transition-state theory on optB88-vdW//r2SCAN+rVV10 gives tricarbonyl(2,3-dimethylbutadiene)ruthenium adsorbed on a full inhibitor layer of acetylacetone (enol) (bound by Hacac → C5H7O2* + ½ H2; 2.5 per nm²), less one molecule per cell, on clean ruthenium (0001) surface (1.57 nm² cell) (remark: not checked against measurements; it binds more strongly between the inhibitors; the inhibitors move aside, over an unknown barrier; with estimated vibrations) an Arrhenius activation energy of molecular desorption at 250 °C of 0.86 eV, a log10[k_des,mol (s⁻¹)] at 150 °C of 9.5, a log10[k_des,mol (s⁻¹)] at 250 °C of 11.5 and a log10[k_des,mol (s⁻¹)] at 350 °C of 12.8. r2SCAN predicts that an In atom (bonded to 6 O; 3.39 Å from the defect) at an O vacancy holding one H (charge -1; as H on metal; the missing O was bonded to 2 Ga and 1 Zn; nearest metals Ga at 1.4 Å, Ga at 1.4 Å, Zn at 1.9 Å, Ga at 3.8 Å and In at 3.8 Å) in amorphous InGaZnO4 of low density (5.24 g/cm³) (remark: not checked against measurements; a learned potential made the glass; metals trap two of the electrons, and in HSE06 such forms are almost never as stable as charge +1; without the cell's charged background, about 0.2 eV higher per unit of positive charge; with the core hole its sign may differ) has an initial-state In 1s binding energy relative to the average for indium in the defect-free film of -0.35 eV and an initial-state In 1s core-level binding energy shift relative to the same atom in the defect-free structure of 0.04 eV. ωB97M-V//r2SCAN+rVV10 gives amorphous Al₂O₃ bearing 7.2 OH per nm², with adsorbed HCl (coverage 0.90 per nm², reacted: split into Cl (on Al) and H (on O), 1 Cl-H bond opened) (remark: not checked against measurements; one small patch, and a learned potential made the glass; the surface is metastable, as it has a lower form; other products may be lower) a reactive adsorption energy relative to the gas-phase molecule (negative = exothermic) of -1.40 eV. r2SCAN gives a H interstitial complexed with the As vacancy in zincblende GaAs (F4̄3m) (charge 0) (remark: such values missed their lab check; one k-point can split like atoms by about 0.3 eV) an initial-state chemical shift of the arsenic 3d binding energy with respect to the defect-free host, averaged over 2 atoms 3.7 Å from the defect centre (3rd of 3 environments at that distance in descending order of value) of -0.12 eV, an initial-state ΔEB(As 3d) w.r.t. perfect crystal (one atom at r = 3.7 Å from defect center, 2nd highest value of 3 site types at this r) of -0.06 eV, an arsenic 3d initial-state chemical shift in binding energy, referenced to the perfect host and averaged over the 2 atoms in the highest-valued of 3 distinct sets located 3.7 Å from the centre of the defect of 0.04 eV, an initial-state As 3d core-level binding-energy shift relative to the perfect crystal, averaged over 2 atoms 3.9 Å from the defect center of 0.21 eV, an initial-state As 3d core-level binding-energy shift relative to the perfect crystal, averaged over 2 atoms 4.1 Å from the defect center of -0.09 eV and an initial-state As 3d core-level binding energy shift relative to the pristine crystal for an atom 4.4 Å from the defect center of 0.22 eV.